Na₂Co₂(C₂O₄)₃·2H₂O (P2₁/c, #14) by r²SCAN+U+rVV10 shifted to the HSE06 gap -> refractive index at long wavelengths 1.61, electronic permittivity 2.59, refractive index at 589 nm 1.63, birefringence at long wavelengths 0.155, birefringence at 589 nm 0.168, Abbe number 40
RbKCu2F8 (I-4) by r²SCAN shifted to the HSE06 gap -> refractive index at long wavelengths 1.60, electronic permittivity 2.56, refractive index at 589 nm 1.63, birefringence at long wavelengths 0.295, birefringence at 589 nm 0.335, Abbe number 23
Sr₂ErGaS₅ (Cmc2₁, #36) by r²SCAN shifted to the HSE06 gap -> refractive index at long wavelengths 2.26, electronic permittivity 5.12, refractive index at 589 nm 2.36, birefringence at long wavelengths 0.055, birefringence at 589 nm 0.069, Abbe number 16
Na₂Ca₂ReO₆ (C2/m, #12) by r²SCAN shifted to the HSE06 gap -> refractive index at long wavelengths 1.96, electronic permittivity 3.85, refractive index at 589 nm 1.84, birefringence at long wavelengths 0.203, birefringence at 589 nm 0.363, onset of direct absorption at 1 per μm 1.73 eV
MgCrO(PO4) (C2/c) by r²SCAN+U shifted to the HSE06 gap -> refractive index at long wavelengths 1.75, electronic permittivity 3.07, refractive index at 589 nm 1.78, birefringence at long wavelengths 0.137, birefringence at 589 nm 0.150, Abbe number 44
Cs₂Ce(BO₃)₂ (R3̄m, #166) by r²SCAN shifted to the HSE06 gap -> refractive index at long wavelengths 1.81, electronic permittivity 3.27, refractive index at 589 nm 1.86, birefringence at long wavelengths 0.135, birefringence at 589 nm 0.160, Abbe number 18
Sr₂Mn₂O₅ (Pbam, #55) by r²SCAN+U shifted to the HSE06 gap -> refractive index at long wavelengths 2.18, electronic permittivity 4.77, refractive index at 589 nm 2.30, birefringence at long wavelengths 0.031, birefringence at 589 nm 0.070, Abbe number 12
RbPbInCl₄ (I4mm, #107) by r²SCAN shifted to the HSE06 gap+SOC -> refractive index at long wavelengths 1.93, electronic permittivity 3.73, refractive index at 589 nm 2.07, birefringence at long wavelengths 0.010, birefringence at 589 nm 0.052, onset of direct absorption at 1 per μm 2.48 eV
Rb2TlMg2Br7 (I4/mmm) by r²SCAN+rVV10 shifted to the HSE06 gap -> refractive index at long wavelengths 1.83, electronic permittivity 3.36, refractive index at 589 nm 1.88, birefringence at long wavelengths 0.001, birefringence at 589 nm 0.002, Abbe number 28
K5OIBr2 (Immm) by r²SCAN+rVV10 shifted to the HSE06 gap -> refractive index at long wavelengths 1.64, electronic permittivity 2.69, refractive index at 589 nm 1.67, birefringence at long wavelengths 0.011, birefringence at 589 nm 0.014, onset of direct absorption at 1 per μm 3.12 eV
Ag3SF (C2/m) by r²SCAN shifted to the HSE06 gap -> refractive index at long wavelengths 2.94, electronic permittivity 8.67, refractive index at 589 nm 3.01, birefringence at long wavelengths 0.651, birefringence at 589 nm 0.375, onset of direct absorption at 1 per μm 0.67 eV
NaSc₂F₇ (Cmmm, #65) by r²SCAN shifted to the HSE06 gap -> refractive index at long wavelengths 1.46, electronic permittivity 2.13, refractive index at 589 nm 1.47, birefringence at long wavelengths 0.019, birefringence at 589 nm 0.020, Abbe number 78
Ruddlesden–Popper Cs₂SnI₂Cl₂ by r²SCAN+rVV10 shifted to the HSE06 gap -> refractive index at long wavelengths 2.06, electronic permittivity 4.23, refractive index at 589 nm 2.47, birefringence at long wavelengths 0.036, birefringence at 589 nm 0.374, onset of direct absorption at 1 per μm 2.02 eV
RbNaZrCl₆ (P3̄1c, #163) by r²SCAN+rVV10 shifted to the HSE06 gap -> refractive index at long wavelengths 1.68, electronic permittivity 2.81, refractive index at 589 nm 1.71, birefringence at long wavelengths 0.000, birefringence at 589 nm 0.001, Abbe number 29
Tl₂VBrCl₅ (Imm2, #44) by r²SCAN+U+rVV10 shifted to the HSE06 gap -> refractive index at long wavelengths 2.22, electronic permittivity 4.92, refractive index at 589 nm 2.47, birefringence at long wavelengths 0.066, birefringence at 589 nm 0.106, onset of direct absorption at 1 per μm 2.32 eV
LaMg₂NbN₄ (Pmn2₁, #31) by r²SCAN shifted to the HSE06 gap -> refractive index at long wavelengths 2.37, electronic permittivity 5.60, refractive index at 589 nm 2.47, birefringence at long wavelengths 0.082, birefringence at 589 nm 0.094, Abbe number 18
Ag(O₂)F (C222₁, #20) by r²SCAN shifted to the HSE06 gap -> refractive index at long wavelengths 2.10, electronic permittivity 4.40, refractive index at 589 nm 2.51, birefringence at long wavelengths 0.580, birefringence at 589 nm 0.853, onset of direct absorption at 1 per μm 2.43 eV
MgZrNi2Bi2 (I-42d) by r²SCAN shifted to the HSE06 gap -> refractive index at long wavelengths 4.94, electronic permittivity 24.4, refractive index at 589 nm 4.53, birefringence at long wavelengths 0.015, birefringence at 589 nm 0.467, onset of direct absorption at 1 per μm 0.61 eV
SiO₂ (C222₁, #20) by r²SCAN shifted to the HSE06 gap -> refractive index at long wavelengths 1.45, electronic permittivity 2.11, refractive index at 589 nm 1.46, birefringence at long wavelengths 0.004, birefringence at 589 nm 0.004, Abbe number 90; vs observed: size of the birefringence 0.004 (α-tridymite, at 589 nm); SiO2 (amorphous): refractive index 1.46 (glass), electronic permittivity 2.25
Cs2Na12S7 (P-3) by r²SCAN shifted to the HSE06 gap -> refractive index at long wavelengths 1.90, electronic permittivity 3.62, refractive index at 589 nm 1.98, birefringence at long wavelengths 0.001, birefringence at 589 nm 0.004, Abbe number 15
Ba₈P₅At (I4̄, #82) by r²SCAN+rVV10 shifted to the HSE06 gap -> refractive index at long wavelengths 2.80, electronic permittivity 7.86, refractive index at 589 nm 3.57, birefringence at long wavelengths 0.056, birefringence at 589 nm 0.043, onset of direct absorption at 1 per μm 1.83 eV
Ho₂HfS₅ (Pnma, #62) by r²SCAN shifted to the HSE06 gap -> refractive index at long wavelengths 2.77, electronic permittivity 7.67, refractive index at 589 nm 2.99, birefringence at long wavelengths 0.050, birefringence at 589 nm 0.065, onset of direct absorption at 1 per μm 2.54 eV
Tl2Sr(SeO3)2 (C2/m) by r²SCAN+rVV10 shifted to the HSE06 gap -> refractive index at long wavelengths 2.01, electronic permittivity 4.03, refractive index at 589 nm 2.07, birefringence at long wavelengths 0.131, birefringence at 589 nm 0.136, Abbe number 21
LiAlOS (Pmc2₁, #26) by r²SCAN shifted to the HSE06 gap -> refractive index at long wavelengths 1.86, electronic permittivity 3.45, refractive index at 589 nm 1.89, birefringence at long wavelengths 0.091, birefringence at 589 nm 0.102, Abbe number 35
Sr₂ZnRhO₆ (Fm3̄m, #225) by r²SCAN shifted to the HSE06 gap -> refractive index at long wavelengths 3.10, electronic permittivity 9.59, refractive index at 589 nm 1.80, onset of direct absorption at 1 per μm 1.12 eV, calculated onset above band gap 0.16 eV, onset of direct absorption at 10 per μm 1.46 eV
C₁₂H₃₀N₂O₇ (R3, #146) by r²SCAN+rVV10 shifted to the HSE06 gap -> refractive index at long wavelengths 1.58, electronic permittivity 2.50, refractive index at 589 nm 1.59, birefringence at long wavelengths 0.023, birefringence at 589 nm 0.024, Abbe number 70
TlIn₂GaSe₄ (I222, #23) by r²SCAN+rVV10 shifted to the HSE06 gap -> refractive index at long wavelengths 3.07, electronic permittivity 9.41, refractive index at 589 nm 3.70, birefringence at long wavelengths 0.215, birefringence at 589 nm 0.162, onset of direct absorption at 1 per μm 1.86 eV
Ba5Bi5O13 (C2) by r²SCAN shifted to the HSE06 gap -> refractive index at long wavelengths 2.46, electronic permittivity 6.06, refractive index at 589 nm 2.51, birefringence at long wavelengths 0.114, birefringence at 589 nm 0.285, onset of direct absorption at 1 per μm 1.01 eV
BiScS₃ (R3c, #161) by r²SCAN shifted to the HSE06 gap -> refractive index at long wavelengths 2.96, electronic permittivity 8.75, refractive index at 589 nm 3.34, birefringence at long wavelengths 0.103, birefringence at 589 nm 0.164, onset of direct absorption at 1 per μm 2.47 eV
Na₃La₂NpTe₆ (C2/m, #12) by r²SCAN+rVV10 shifted to the HSE06 gap -> refractive index at long wavelengths 2.58, electronic permittivity 6.65, refractive index at 589 nm 3.04, birefringence at long wavelengths 0.198, birefringence at 589 nm 0.492, onset of direct absorption at 1 per μm 2.06 eV
Cs₃Ho₂ScTe₆ (C2/m, #12) by r²SCAN+rVV10 shifted to the HSE06 gap -> refractive index at long wavelengths 2.51, electronic permittivity 6.28, refractive index at 589 nm 2.83, birefringence at long wavelengths 0.126, birefringence at 589 nm 0.257, onset of direct absorption at 1 per μm 2.58 eV
C₁₄H₁₈Cl₂N₂O₂ (P1̄, #2) by r²SCAN+rVV10 shifted to the HSE06 gap -> refractive index at long wavelengths 1.79, electronic permittivity 3.21, refractive index at 589 nm 1.85, birefringence at long wavelengths 0.382, birefringence at 589 nm 0.460, Abbe number 17